Calculated properties

Calculations on a surface Ge atom (bonded to 3 Ge, and to Al of the adsorbate; 0.2 Å below the adsorbate-free surface's top heavy atom) beside intact adsorbed AlEt3 on Ge(100)-p(2×2) (clean, buckled dimers) (at a coverage of 0.78/nm²) with r2SCAN on r2SCAN+rVV10 geometries (remark: at best metastable, as a reacted form is lower) yield a Bader effective charge of germanium in the ground state of -0.21 e and a Q_Bader of Ge (final state, incl. core-hole charge) of -0.45 e.
With r2SCAN, we obtain for vacancy-assisted Ge migration in tungsten carbide W2C (P-31m) (on the W sublattice, in a pair with one W vacancy) a Bader charge on Ge in the most stable configuration of 0.33 e, a magnetic moment of Ge in the lowest-energy state of 0 μB, a ground-state relaxation volume of -1.8 Å^3, a d_min(Ge-C) in the lowest-energy configuration of 1.99 Å and a d_min(Ge-W) in the lowest-energy configuration of 2.50 Å.
With r2SCAN, we obtain for vacancy-assisted Ge migration in palladium silicide Pd2Si (P-62m) (on the Pd sublattice, in a pair with one Pd vacancy) a Bader charge on Ge in the most stable configuration of 0.22 e, a magnetic moment of Ge in the lowest-energy state of 0 μB, a ground-state relaxation volume of 4.4 Å^3, a d_min(Ge-Pd) in the lowest-energy configuration of 2.48 Å and a d_min(Ge-Si) in the lowest-energy configuration of 2.66 Å.
Calculations on brittle cleavage along a (100) sheet of Ge solutes occupying Cu lattice sites in Cu (Fm-3m) (Γ_Ge = 3.92 nm⁻² (1 per 4 primitive 2D cells), cell charge q = 0, cut between atomic planes spaced by 1.79 Å, post-cleavage state with Ge on the geometry-optimized surface) with r2SCAN yield a Bader charge on Ge of -0.08 e, a shortest germanium-copper distance of 2.529 Å and a Ge height above the topmost host atom of 0.11 Å.
Calculations on Ge substituting for Ru in amorphous Ru72B28 (site-averaged) with r2SCAN (remark: a learned potential made the glass) yield a Bader charge of Ge of 0.35 e, an atoms-in-molecules (AIM) volume of Ge of 12.1 Å^3, a m_Ge of 0 μB and a distance from Ge to its nearest neighbor of 2.34 Å.
Calculations on Ge hopping between interstitial positions in molybdenum phosphide MoP (P-6m2) with r2SCAN yield a Bader charge on Ge in the most stable configuration of -0.24 e, a magnetic moment of Ge in the lowest-energy state of 0 μB, a ground-state relaxation volume of 20.7 Å^3, a d_min(Ge-P) in the lowest-energy configuration of 2.47 Å and a d_min(Ge-Mo) in the lowest-energy configuration of 2.49 Å.
Calculations on N on O's site next to P on Ge's site in alpha-quartz GeO2 (P3121) (charge 0) with r2SCAN yield a QTAIM charge of a single Ge atom 3.4 Å away from the defect centre of 2.53 e, a QTAIM charge of a single O atom 3.5 Å away from the defect centre of -1.26 e, a QTAIM charge of a single Ge atom 3.6 Å away from the defect centre of 2.54 e, an O Bader charge averaged over 2 atoms located 3.6 Å from the center of the defect of -1.27 e and a QTAIM charge of a single O atom 3.7 Å away from the defect centre of -1.26 e.
With r2SCAN, we obtain for Al on Y's site next to Ge on Y's site in cubic Y2O3 (Ia-3) (charge -1, on the Y site with 6 O at 2.25 to 2.33 Å and the Y site with 6 O at 2.28 Å, atom: Ge with 3 O at 1.90 to 2.04 Å, part of the defect) a ground-state partial charge on germanium from Bader analysis of 1.27 e.